formula & symmetry & functional & cell volume per atom [Å³ per atom] \\
\hline
InB3N3P & P3m1, No. 156 & r2SCAN+D3(BJ) & 13.2 \\